Simulation summary

* SiO₂ glass of ordinary density modelled by the bond-switching method, reaction Si-O + H2O → Si-OH + H-O of one molecule with one Si-O bond, at one 1.63 Å bond picked for a low transition state, with the attacked Si bonded to 4 O, and the leaving O to 2 Si at an angle of 130° to the bond: PBE0-D3(BJ) on r²SCAN+rVV10 geometries (remark: not checked against measurements; the glass is a bond-switching model) pre-reactive complex energy relative to the separated reactants (free molecule and empty glass) -0.22 eV